DFT results

cubic BaSnSO₆ (F4̄3m) by DFT-LDA (remark: without LO-TO splitting) → maximum zone-center phonon frequency (no LO-TO splitting) 743 cm^-1
3R-MoSSe, +2% (0001) biaxial strain, out-of-plane dimension fixed by PBE+D3(BJ) → orientationally averaged effective hole mass (harmonic average) 0.706 mₑ, strain energy per atom 10.90 meV per atom, mean biaxial stress (tension positive) 4.769 GPa
PbSnO3 (P4mm) by DFT (PBEsol) (remark: doubtful) → lattice parameter c 4.133 Å
rhombohedral ordered Cd₀.₅Zn₀.₅Se (R3m), +3% (0001) biaxial strain by DFT (PBEsol) → out-of-plane strain ε⊥ for the (0001) orientation -2.244 %